- Ag₂₄KPd₁₁ (space group #8): DFT-r2SCAN bulk modulus 113 GPa
- A15 GaMo₃: DFT-r2SCAN bulk modulus 244 GPa
- Ni7B3 (space group P63mc): DFT-r2SCAN bulk modulus 244 GPa
- AgCsHg₂Si₂Te₆ (space group #2): r2SCAN+rVV10 bulk modulus 20 GPa